MnMgLi2F6 (space group R3, no. 146) / PBEsol / largest spin moment on one atom: 4.314 μB
CrZnLa2O6 (space group R-3, no. 148) / r2SCAN / largest spin moment on one atom: 1.829 μB